We ran r2SCAN on an O atom (bonded to 1 In, 1 Ga and 1 Zn at 1.83 to 2.07 Å) in a-InGaZnO4 at a low density of 5.53 g/cm³ (sample 8, generated by quenching, no defect introduced) (remark: such values missed their lab check; a learned potential made the glass) and found that its ¹⁷O quadrupole coupling constant (C_Q) is 5.12 MHz and its EFG asymmetry parameter η is 0.70.